crystal & case & method & remark & dissociation energy at 0 K [eV] \\
\hline
unimolecular decomposition of the isolated, weakly bound SnF$_4$(OH$_2$)⁻ complex to SnF$_4$⁻ and H$_2$O & - & ωB97M-V//ωB97X-D3(BJ) & not checked against measurements & 0.49 \\
the gas-phase dissociation SnF4(NCMe)⁺ (rearranged) → SnF4⁺ + MeCN & NCMe: acetonitrile & ωB97M-V//ωB97X-D3(BJ) & not checked against measurements & 3.85 \\
the gas-phase dissociation MgH(NEtMe)⁺ → MgH⁺ + NEtMe & - & ωB97M-V//ωB97X-D3(BJ) & not checked against measurements & 2.70 \\
gas-phase dissociation Nb(NtBu)(OH)⁺ → Nb(OH)⁺ + NtBu & - & ωB97M-V//ωB97X-D3(BJ) & not checked against measurements & 5.42 \\
gas-phase reaction B(SiH$_3$)$_3$⁻ → B(SiH$_3$)$_2$ + SiH$_3$⁻ & - & ωB97M-V//ωB97X-D3(BJ) & not checked against measurements & 4.00 \\
SnF⁺ → F⁺ + Sn (gas phase) & - & ωB97M-V//ωB97X-D3(BJ) & not checked against measurements; an atom's spin-orbit lowering may be too small & 15.13 \\
gas-phase dissociation IrMe(CO)2⁺ → Ir(CO)2⁺ + CH3 & - & ωB97M-V//ωB97X-D3(BJ) & not checked against measurements; a ground state's spin is unsure & 2.84 \\
gas-phase dissociation SnHEt2⁺ → SnEt2 + H⁺ & - & ωB97M-V//ωB97X-D3(BJ) & not checked against measurements & 8.96 \\
the gas-phase dissociation TiCp(NMe2)3⁻ → Ti(NMe2)3⁻ + Cp & - & ωB97M-V//ωB97X-D3(BJ) & not checked against measurements; a ground state's spin is unsure & 4.01 \\
the gas-phase dissociation SiFI3⁻ → SiI3 + F⁻ & - & ωB97M-V//ωB97X-D3(BJ) & not checked against measurements & 4.46 \\
fragmentation pathway [ReOF$_5$]⁺ → ReF$_5$ + [O]⁺ (gas phase) & - & ωB97M-V//ωB97X-D3(BJ) & not checked against measurements & 5.48 \\
fragmentation pathway [BeI$_2$]⁺ → BeI + [I]⁺ (gas phase) & - & ωB97M-V//ωB97X-D3(BJ) & not checked against measurements & 4.52 \\
gas-phase dissociation Nb(NtBu)F⁺ → NbF + NtBu⁺ (rearranged) & - & ωB97M-V//ωB97X-D3(BJ) & not checked against measurements & 4.40 \\
the gas-phase dissociation LaHEt2⁻ → LaEt2 + H⁻ & - & ωB97M-V//ωB97X-D3(BJ) & not checked against measurements & 2.66 \\
dissociation of AlH$_2$Br⁻ into AlH$_2$ and Br⁻ in the gas phase & - & ωB97M-V//ωB97X-D3(BJ) & not checked against measurements & 1.80 \\
gas-phase dissociation AlCl3(thf)⁺ → AlCl2(thf)⁺ + Cl & thf: tetrahydrofuran & ωB97M-V//ωB97X-D3(BJ) & not checked against measurements & 1.05 \\
the gas-phase dissociation Hf(MeCp)(NMe2)2⁻ → Hf(MeCp)(NMe2)⁻ + NMe2 & - & ωB97M-V//ωB97X-D3(BJ) & not checked against measurements; more diffuse functions might bind the anion more & 3.63 \\
dissociation of CClBr$_3$⁻ into CClBr$_2$ and Br⁻ in the gas phase & - & ωB97M-V//ωB97X-D3(BJ) & not checked against measurements & 0.43 \\
gas-phase dissociation Mo(NtBu)Br⁺ → MoBr + NtBu⁺ (rearranged) & - & ωB97M-V//ωB97X-D3(BJ) & not checked against measurements & 3.18 \\
dissociation of MoOCl$_2$⁻ into MoOCl and Cl⁻ in the gas phase & - & ωB97M-V//ωB97X-D3(BJ) & not checked against measurements & 3.03 \\
gas-phase dissociation BH2(NHMe)⁺ → BH2 + NHMe⁺ (rearranged) & - & ωB97M-V//ωB97X-D3(BJ) & not checked against measurements & 2.12 \\
gas-phase dissociation WO2(OiPr)2⁻ → WO2(OiPr)⁻ + OiPr & - & ωB97M-V//ωB97X-D3(BJ) & not checked against measurements & 3.58 \\
gas-phase reaction InCl$_2$(OH)⁻ → InCl$_2$ + OH⁻ & - & ωB97M-V//ωB97X-D3(BJ) & not checked against measurements & 3.86 \\
the gas-phase dissociation Ni(acac)⁺ → Ni⁺ + acac & acac: acetylacetonato & ωB97M-V//ωB97X-D3(BJ) & not checked against measurements & 4.30 \\
gas-phase dissociation Si(NMe2)2(OEt)⁻ → Si(NMe2)2 + OEt⁻ & - & ωB97M-V//ωB97X-D3(BJ) & not checked against measurements & 2.44 \\
dissociation of rearranged Zr(O)H$_2$⁺ into ZrH$_2$⁺ and O in the gas phase & - & ωB97M-V//ωB97X-D3(BJ) & not checked against measurements & 7.37 \\
fragmentation pathway [OsF$_2$]⁺ → OsF + [F]⁺ (gas phase) & - & ωB97M-V//ωB97X-D3(BJ) & not checked against measurements; includes a large, rough spin-orbit shift & 12.57 \\
gas-phase reaction SiH$_3$SiH⁻ → SiH⁻ + SiH$_3$ & - & ωB97M-V//ωB97X-D3(BJ) & not checked against measurements & 3.07 \\
the gas-phase dissociation HfF(NH3)⁺ → HfF⁺ + NH3 & - & ωB97M-V//ωB97X-D3(BJ) & not checked against measurements; spin-contaminated & 2.13 \\
gas-phase dissociation La(OMe)3⁻ → La(OMe)2 + OCH3⁻ & - & ωB97M-V//ωB97X-D3(BJ) & not checked against measurements & 3.50 \\
gas-phase dissociation ZnH(NMe2)⁺ → ZnH + NMe2⁺ & - & ωB97M-V//ωB97X-D3(BJ) & not checked against measurements; unsure, as CCSD(T) disagrees; a ground state's spin is unsure; the ion is taken intact, though it has a lower isomer & 4.22 \\
fragmentation pathway [VF$_3$]⁺ → VF$_2$ + [F]⁺ (gas phase) & - & ωB97M-V//ωB97X-D3(BJ) & not checked against measurements & 12.35 \\